Formula; System; Theory; Remark; Result
clean TiN(100); "reaction [C4H9S]* + Mo(NMe2)4 → NMe2* + [C4H9S]Mo(NMe2)3 (Mo(NMe2)4 = tetrakis(dimethylamido)molybdenum) at a full inhibitor layer of butanethiol (bound by BuSH → C4H9S* + ½ H2; 5.6 per nm²), in-plane cell area 1.78 nm²"; r2SCAN+rVV10; "not checked against measurements; from a constrained structure, not a true saddle; its electronic state is in doubt; the reference layer relaxed to a lower form"; "transition-state energy relative to the separated reactants 6.42 eV; activation barrier relative to the adsorbed state 7.00 eV"
bare Ru(0001); "reaction [C4H9N]H* + HfCl4 → [C4H9N]HfCl3* + HCl at a full inhibitor layer of butylamine (bound by BuNH2 → C4H10N* + ½ H2; 2.5 per nm²), 1.57 nm² cell"; rev-vdW-DF2//r2SCAN+rVV10; "not checked against measurements; from a constrained structure, not a true saddle; the products lie above the transition state"; transition-state energy relative to the separated reactants 0.79 eV
CH2-bridged OSG (SiCOH) with CH2 at 25% of the bridging sites (modeled as Si32C16O48H32); reaction Si-O + HCl → Si-Cl + H-O of one molecule with one Si-O bond, lowest among the bonds of this kind examined; rev-vdW-DF2 on r2SCAN+rVV10 geometries; "barely checked against measurements; the glass is a bond-switching model; probably about 0.2 eV too low, to judge by coupled cluster on molecules; the attacked bond doesn't fully break"; ETS (vs. free gas + empty glass) 0.78 eV
clean (110) facet of W; "reaction [C2H3O2]* + HfCp2Me2 → Me* + [C2H3O2]Hf(C5H5)2Me* (HfCp2Me2 = bis(cyclopentadienyl)dimethylhafnium) at a full inhibitor layer of acetic acid (bound by AcOH → C2H3O2* + ½ H2; 7.4 per nm²), less one molecule per cell,, in-plane cell area 1.48 nm²"; r2SCAN+rVV10; "not checked against measurements; from a constrained structure, not a true saddle"; "transition-state energy relative to the separated reactants 3.33 eV; activation barrier relative to the adsorbed state 3.82 eV"
bare Mo(110); "reaction Mo(PhEt)2 → C16H19Mo* + H* (by C-H scission; Mo(PhEt)2 = bis(ethylbenzene)molybdenum) at a full inhibitor layer of butylphosphonic acid (bound by BuPO3H2 → PC4H10O3* + ½ H2; 5.9 per nm²), 1.54 nm² cell"; optB88-vdW//r2SCAN+rVV10; "not checked against measurements; from a constrained structure, not a true saddle; the inhibitors move aside, over an unknown barrier"; "transition-state energy relative to the separated reactants 10.71 eV; activation barrier relative to the adsorbed state 11.41 eV; shift of the transition-state energy by the inhibitor, inhibited less uninhibited surface, each at its best site 13.58 eV"
amorphous SiO2 with 4.1 OH per nm²; "reaction [C2H3O2]* + Ru(acac)2(CO)2 → [C2H3O2]Ru(acac)2(CO)* + CO (Ru(acac)2(CO)2 = bis(acetylacetonato)dicarbonylruthenium) at a full inhibitor layer of acetic acid (bound by AcOH + OH* → C2H3O2* + H2O; 3.4 per nm²), 1.45 nm² cell"; HSE06-D3(BJ)//r2SCAN+rVV10; "not checked against measurements; an unconfirmed saddle; one patch of a glass that a learned potential made; the slab has a lower form"; transition-state energy relative to the separated reactants 1.24 eV
bare Cu(111); "reaction Ru(tmm)(CO)3 → Ru(tmm)(CO)2* + CO* (Ru(tmm)(CO)3 = tricarbonyl(trimethylenemethane)ruthenium) at a full inhibitor layer of benzenethiol (bound by PhSH → C6H5S* + ½ H2; 5.4 per nm²), less one molecule per cell,, 1.48 nm² cell"; optB88-vdW//r2SCAN+rVV10; "not checked against measurements; a higher saddle may lie on the way; a lower path may exist; the inhibitors move aside, over an unknown barrier"; "transition-state energy relative to the separated reactants 3.64 eV; activation barrier relative to the adsorbed state 4.19 eV; shift of the transition-state energy by the inhibitor, inhibited less uninhibited surface, each at its best site 3.68 eV"
amorphous Si3N4 with 4.3×10¹⁴ cm⁻² NH2 and 4.3×10¹⁴ cm⁻² NH; "reaction [C5H7O2]* + Hf(OtBu)4 → OtBu* + [C5H7O2]Hf(OtBu)3 (Hf(OtBu)4 = tetrakis(tert-butoxo)hafnium) at a full inhibitor layer of acetylacetone (enol) (bound by Hacac + NH2* → C5H7O2* + NH3; 3.4 per nm²), in-plane cell area 1.16 nm²"; r2SCAN+rVV10; "not checked against measurements; from a constrained structure, not a true saddle; its edge-sharing tetrahedra may be unusually reactive; one patch of a glass that a learned potential made; the slab has a lower form"; transition-state energy relative to the separated reactants 6.08 eV